Ti2N2O in No. 36
functional: SevenNet-l3i5 (machine-learned potential)
bulk modulus: 96 GPa

Pt3Ge in No. 12
functional: r2SCAN meta-GGA
lattice constant a: 7.869 Å
lattice constant b: 7.902 Å
lattice constant c: 5.483 Å
density: 17.75 g/cm³
mean distance to the nearest neighbour: 2.482 Å
mean distance from Ge to its 6 nearest neighbours: 2.524 Å

NbW2Mo3(010) surface in No. 65, 9.5 Å thin film
functional: HSE06 hybrid DFT
density of states within about 0.2 eV of the Fermi level: 1.062 states/eV per atom

ZrCoHg in No. 189
functional: MACE-MPA-0 (machine-learned potential)
elastic constant C44: 66.12 GPa
highest zone-centre vibration of the computed cell: 212.7 cm⁻¹
Poisson's ratio (Hill average): 0.391

RuBiAs(010) surface in No. 14, 12.9 Å thin film
functional: DFT (PBEsol)
work function: 4.48 eV

AgCu8(10-11) surface in No. 148, 7.6 Å thin film
functional: HSE06 hybrid DFT
work function: 4.21 eV

ZrTi3Ta2Ge4 in No. 38
functional: r2SCAN meta-GGA
formation energy: -0.67 eV/atom

Y2Ir3PdGa4 in No. 115, neutral antisite Pd on the Ir sublattice (4-fold site), 30-atom simulation cell
functional: r2SCAN meta-GGA
mean outward shift of the defect site's first shell of neighbours: 0.029 Å
largest shift of a host atom: 0.070 Å

U3FePt2Ga3 in P-6
functional: PET-OMat-S (machine-learned potential)
bulk modulus: 123 GPa

InGa5TeSe3S2 in Cm
functional: rev-vdW-DF2
hole mass (harmonic mean over directions): 0.232 m_e
energy of mixing from InGa5TeSe5 and InGa5TeS5 in the Cm structure: 0.843 meV/atom

Tl2TeCl2Br4(001) surface in No. 12, 12.1 Å thin film
functional: HSE06 hybrid DFT
mean distance to the nearest neighbour: 2.770 Å
distance between the film's outermost nuclei: 9.812 Å
shortest distance between two atoms: 2.462 Å

Eu2Hf2O7 in No. 227, neutral Eu monovacancy, 44-atom host supercell, chemical potentials taken from the elemental phases
functional: DFT (PBEsol)
formation energy: 10.70 eV